Simulation summary

Calculations on Cu6AsPS8 in Pm with PBE+D3(BJ) (remark: doubtful: it includes the strain energy of another functional's geometry) yield an excess enthalpy over a mechanical mixture of Pmn21 Cu3PS4 and Pmn21 Cu3AsS4 of 1.812 meV/atom.